Computed values

With DFT (r2SCAN), we obtain for Mo at the Cu(111)/TiN(111) coincidence interface with N-terminated TiN (one solute atom per 0.66 nm², matched at 4:3 surface cells, rotated by 30°, TiN strained by -2.4% and -2.4%) (remark: not checked against measurements; an idealized interface, with no sites tried inside the TiN; the two sides sheared, so it depends on the coverage) a free-surface segregation energy of a substitutional solute in bulk copper, segregated to the TiN fracture surface (negative if bound) of -2.68 eV.
With DFT (r2SCAN), we obtain for Si at the Σ19 (331)[1-10] symmetric tilt grain boundary in fcc Cu (one solute atom per 1.11 nm²) (remark: not checked against measurements) a FS segregation energy with the solute in its most stable site on either fracture surface, substitutional site in bulk Cu as zero (negative = bound) of -0.46 eV.
With DFT (r2SCAN), we obtain for gold at the coincidence-lattice interface of copper (111) with the oxygen-terminated (0001) face of α-quartz SiO<sub>2</sub> (one solute atom per 0.66 nm², matched at 4:1 surface cells, rotated by 0°, SiO2 strained by 2.8% and 2.8%) (remark: not checked against measurements; an idealized interface, with no sites tried inside the SiO2; the conductor would break within itself first; the bare oxygen-rich face may have a lower form) a surface segregation energy, substitutional solute in bulk Cu to the Cu fracture surface, negative if bound of -0.65 eV.
With DFT (r2SCAN), we obtain for tungsten at the coincidence interface joining the (111) face of copper to the tantalum-terminated (0001) face of trigonal Ta<sub>2</sub>N (one solute atom per 0.72 nm², matched at 13:9 surface cells, rotated by 13.9°, Ta2N strained by -1.2% and -1.2%) (remark: not checked against measurements; an idealized interface, with no sites tried inside the Ta2N; the conductor would break within itself first) a surface segregation energy, substitutional solute in bulk Cu to the Cu fracture surface, negative if bound of -0.19 eV.
With DFT (r2SCAN), we obtain for Pb at the Cu/β-Si<sub>3</sub>N<sub>4</sub> coincidence phase boundary, (111) plane of Cu against (0001) plane of β-Si<sub>3</sub>N<sub>4</sub> (one solute atom per 0.50 nm², matched at 9:1 surface cells, rotated by 0°, Si3N4 strained by -0.3% and -0.3%) (remark: not checked against measurements; an idealized interface, with no sites tried inside the Si3N4; the conductor would break within itself first; the fracture surfaces are metastable; includes a transfer of charge that parted faces wouldn't have) a free-surface segregation energy of a substitutional solute in bulk copper, segregated to the Si<sub>3</sub>N<sub>4</sub> fracture surface (negative if bound) of -2.49 eV.
With r2SCAN+rVV10, we obtain for interfacial Mg in a coherent heterostructure of Cu(111) and two h-BN layers (one solute atom per 0.66 nm², matched at 1:1 surface cells, rotated by 0°, BN strained by 0.7% and 0.7%) (remark: not checked against measurements; an idealized interface, with no sites tried inside the BN) a surface segregation energy, substitutional solute in bulk Cu to the Cu fracture surface, negative if bound of -0.69 eV.